Relaxed structures from a DFT study of the reaction AlH(CH3)2* → Al(CH3)2* + H* on Al-terminated RuAl(100) precovered with 2.5 (EtCp) per nm²

They can include metastable forms and reference structures, such as a clean host or a free molecule. Learned potentials proposed many of the starting structures, and made any amorphous part.

A slab (Al72C28H36Ru54), relaxed in rev-vdW-DF2 with the first 72 atoms held:
190
Lattice="12.6974 0 0 0 12.6974 0 0 0 27.5" pbc="T T F"
Al 0 0 6
Al 4.233 0 6
Al 8.465 0 6
Al 2.116 2.116 6
Al 6.349 2.116 6
Al 10.581 2.116 6
Al 0 4.233 6
Al 4.233 4.233 6
Al 8.465 4.233 6
Al 2.116 6.349 6
Al 6.349 6.349 6
Al 10.581 6.349 6
Al 0 8.465 6
Al 4.233 8.465 6
Al 8.465 8.465 6
Al 2.116 10.581 6
Al 6.349 10.581 6
Al 10.581 10.581 6
Ru 2.116 0 7.496
Ru 6.349 0 7.496
Ru 10.581 0 7.496
Ru 0 2.116 7.496
Ru 4.233 2.116 7.496
Ru 8.465 2.116 7.496
Ru 2.116 4.233 7.496
Ru 6.349 4.233 7.496
Ru 10.581 4.233 7.496
Ru 0 6.349 7.496
Ru 4.233 6.349 7.496
Ru 8.465 6.349 7.496
Ru 2.116 8.465 7.496
Ru 6.349 8.465 7.496
Ru 10.581 8.465 7.496
Ru 0 10.581 7.496
Ru 4.233 10.581 7.496
Ru 8.465 10.581 7.496
Al 0 0 8.993
Al 4.233 0 8.993
Al 8.465 0 8.993
Al 2.116 2.116 8.993
Al 6.349 2.116 8.993
Al 10.581 2.116 8.993
Al 0 4.233 8.993
Al 4.233 4.233 8.993
Al 8.465 4.233 8.993
Al 2.116 6.349 8.993
Al 6.349 6.349 8.993
Al 10.581 6.349 8.993
Al 0 8.465 8.993
Al 4.233 8.465 8.993
Al 8.465 8.465 8.993
Al 2.116 10.581 8.993
Al 6.349 10.581 8.993
Al 10.581 10.581 8.993
Ru 2.116 0 10.489
Ru 6.349 0 10.489
Ru 10.581 0 10.489
Ru 0 2.116 10.489
Ru 4.233 2.116 10.489
Ru 8.465 2.116 10.489
Ru 2.116 4.233 10.489
Ru 6.349 4.233 10.489
Ru 10.581 4.233 10.489
Ru 0 6.349 10.489
Ru 4.233 6.349 10.489
Ru 8.465 6.349 10.489
Ru 2.116 8.465 10.489
Ru 6.349 8.465 10.489
Ru 10.581 8.465 10.489
Ru 0 10.581 10.489
Ru 4.233 10.581 10.489
Ru 8.465 10.581 10.489
Al 0.024 0.003 11.963
Al 8.44 0.003 11.978
Al 2.099 2.123 11.969
Al 6.359 2.109 11.974
Al 10.571 2.139 11.967
Al 0.009 4.226 11.969
Al 4.227 4.247 11.967
Al 8.464 4.226 11.963
Al 2.13 6.334 11.967
Al 6.335 6.346 11.966
Al 10.588 6.361 11.967
Al 4.239 8.455 11.966
Al 8.477 8.466 11.976
Al 12.674 8.463 11.969
Al 2.122 10.587 11.958
Al 6.348 10.592 11.971
Al 10.58 10.559 11.966
Al 4.239 12.686 11.969
Ru 10.586 0.006 13.399
Ru 4.241 2.121 13.457
Ru 8.44 2.094 13.546
Ru 12.676 2.083 13.546
Ru 6.34 4.232 13.512
Ru 10.581 4.215 13.522
Ru 0.024 6.368 13.514
Ru 8.463 6.368 13.502
Ru 2.098 8.444 13.465
Ru 6.37 8.46 13.504
Ru 4.238 10.588 13.543
Ru 8.49 10.583 13.496
Ru 12.675 10.584 13.49
Ru 2.09 12.685 13.548
Ru 6.379 0.007 13.58
Ru 2.134 4.264 13.565
Ru 4.222 6.319 13.592
Ru 10.576 8.505 13.581
Al 0.004 4.225 14.745
Al 8.454 4.232 14.749
Al 10.588 6.356 14.729
Al 4.224 0.042 14.775
Al 2.139 2.118 14.758
Al 6.365 6.37 14.809
Al 4.23 8.464 14.75
Al 2.088 10.532 14.761
Al 6.391 10.552 14.801
Al 6.293 2.124 14.93
Al 10.547 2.062 14.89
Al 4.253 4.157 14.889
Al 2.105 6.415 14.939
Al 0.008 8.501 14.894
Al 8.453 8.489 14.96
Al 10.578 10.656 14.981
Al 8.538 12.673 14.979
Al 12.64 12.65 14.953
C 10.59 11.575 16.834
C 9.425 12.642 16.853
C 11.887 12.419 16.962
C 10.13 1.254 17.109
C 8.4 8.494 17.114
C 5.807 2.422 17.174
C 4.896 3.555 17.16
H 5.215 4.594 17.207
H 12.468 5.273 17.245
H 11.23 6.543 17.22
H 9.485 8.597 17.236
H 6.365 12.333 17.213
C 11.491 1.063 17.327
H 0.643 2.139 17.256
C 1.954 7.017 17.32
C 0.346 8.665 17.265
C 1.642 9.294 17.335
H 7.78 10.645 17.331
H 6.874 2.52 17.405
C 0.548 7.263 17.361
C 2.609 8.295 17.377
H 3.687 8.455 17.434
H 12.091 9.169 17.449
C 7.508 9.595 17.415
H 1.821 10.37 17.407
C 5.032 1.274 17.542
H 9.61 2.155 17.456
C 3.606 3.072 17.454
H 2.702 3.677 17.536
H 0.026 11.983 17.528
C 3.685 1.669 17.642
H 2.412 6.066 17.606
H 8.128 6.299 17.583
C 7.701 7.303 17.554
C 12.196 6.252 17.683
H 10.49 10.888 17.696
H 8.702 12.444 17.665
H 11.953 3.095 17.809
H 2.854 1.006 17.889
C 12.424 2.099 17.876
C 6.318 9.079 17.917
H 4.784 11.871 17.865
C 5.582 12.633 17.93
H 4.606 6.507 17.995
C 6.438 7.653 18.028
H 5.452 9.668 18.219
C 5.449 6.725 18.675
H 5.947 5.759 18.859
C 11.984 6.09 19.195
C 0.114 1.81 19.334
H 6.993 0.671 19.425
H 0.61 0.832 19.427
H 11.21 5.335 19.399
C 6.171 12.641 19.35
H 11.667 7.04 19.649
H 6.566 11.649 19.614
H 0.806 2.578 19.711
H 0.218 5.773 19.688
H 4.32 8.19 19.848
H 11.922 1.798 19.981
C 4.885 7.258 19.996
H 5.405 0.223 20.089
H 4.201 6.526 20.451
H 5.696 7.465 20.71
